Calculations on a (31-1) slab of Bi$_{2}$O$_{2}$(SO$_{4}$) (C2/c, #15) with r2SCAN yield a surface energy of 0.47 J/m². Calculations on Rb4V2O7 (C2/m) with evGW0 from r2SCAN yield a least direct gap by evGW0 of 6.68 eV. Calculations on GaHfSe3 (R-3) (element: Se) with r2SCAN+rVV10 yield an energy of a vacancy of Se in a face of 2.65 eV. With r2SCAN, we obtain for Zr$_{2}$Ag$_{2}$Al(211) (P4/mbm, #127) a surface energy of 1.39 J/m². Calculations on NaYHf$_{8}$C$_{2}$N$_{8}$ (P2/m, #10) with PBEsol yield a shear modulus of 167 GPa and a Young's modulus of 402 GPa. With HSE06, we obtain for AgAuSe (C2/m, #12) a computed least direct gap of 1.59 eV and a computed band gap with spin-orbit coupling of 1.22 eV. Calculations on CoNiB(110) (P4/mbm, #127) with r2SCAN yield a surface energy of 2.78 J/m². Calculations on MgMnFeH6 (F-43m) with r2SCANh yield a magnetic moment of 0.00 μB per atom. Calculations on CaCoB$_{2}$(101) (Pnma, #62) with r2SCAN yield a surface energy of 1.23 J/m². With HSE06, we obtain for ZnIn$_{14}$TcO$_{24}$ (P-1, #2) a computed band gap of 2.16 eV. With r2SCAN, we obtain for NaLiCa$_{2}$Lu$_{2}$Si$_{2}$O$_{8}$F$_{4}$ (P2$_{1}$, #4) a magnetic moment of 0.00 μB per atom. With r2SCAN, we obtain for the (010) surface of Li4ZnTeO6 (C2/m) a surface energy of 0.63 J/m².